W [Im-3m], ordered alloy with Nb on 1 of 16 W sites, neutral W15Nb cell of symmetry Pm-3m, in tension along [100], other stresses relaxed by DFT (r2SCAN) -> transverse strain (perpendicular to the load and to [010], at 15% tensile strain) -4.3 %, transverse strain (perpendicular to the load and to [010], at 17.5% tensile strain) -5.1 %, transverse strain (perpendicular to the load and to [010], at 18.8% tensile strain) -5.6 %, transverse strain (perpendicular to the load and to [010], at 20% tensile strain) -6.0 %
CoAl [Pm-3m], under a constant hydrostatic pressure of 8 GPa, in tension along [111], other stresses relaxed, stress and strain counted from the hydrostatic state by DFT (r2SCAN) (remark: run without spin, though a magnetic state lies lower at the highest stress) -> transverse strain (perpendicular to the load and to [1-10], at 1% tensile strain) -0.2 %, transverse strain (perpendicular to the load and to [1-10], at 2.5% tensile strain) -0.5 %, transverse strain (perpendicular to the load and to [1-10], at 5% tensile strain) -0.9 %, transverse strain (perpendicular to the load and to [1-10], at 7.5% tensile strain) -1.4 %, transverse strain (perpendicular to the load and to [1-10], at 10% tensile strain) -1.9 %, transverse strain (perpendicular to the load and to [1-10], at 12.5% tensile strain) -2.4 %